DFT results

Hf$_2$SnS$_6$ [No. 12] | PBE+D3(BJ) | volume: 22 Å3/atom
SnSi3 [P-3m1] | MACE-MPA-0 (machine-learned potential) | volume: 24 Å3/atom
TaAsO$_5$ [No. 15] | DFT-PBEsol | volume: 14 Å3/atom
hafnium titanate [No. 12] | DFT-r2SCAN | volume: 13 Å3/atom
TiTaO$_4$ [No. 65] | MACE-MPA-0 (machine-learned potential) | volume: 11 Å3/atom
TiSiC$_2$ [No. 186] | PET-OMat-S (machine-learned potential) | volume: 12 Å3/atom
Sc$_4$InN$_5$ [No. 87] | DFT-PBEsol | volume: 11 Å3/atom
RuCoAl2 [P4/mmm] | MACE-MPA-0 (machine-learned potential) | volume: 13 Å3/atom